DFT results

compound  space group  method  calculated smallest direct gap from G0W0 with spin-orbit coupling [eV]  calculated energy difference between the lowest direct and fundamental quasiparticle gaps (G₀W₀ including spin–orbit coupling) [eV]
Cd7(BO3)4  #14  G0W0 from r2SCAN (with r2SCAN's spin-orbit coupling added)  3.00  0.17